Simulation summary

amorphous InGaZnO4 of low density (5.24 g/cm³), O atom (bonded to 1 In and 2 Ga; 3.09 Å from the defect) at interstitial H (charge +1; as a hydroxyl; nearest metals In at 2.6 Å, Zn at 2.7 Å, Zn at 2.7 Å, Zn at 2.7 Å and Ga at 3.3 Å)
functional: DFT-r2SCAN
remark: such values missed their lab check; a learned potential made the glass
¹⁷O NMR quadrupolar coupling parameter C_Q: 5.39 MHz
EFG asymmetry parameter η: 0.39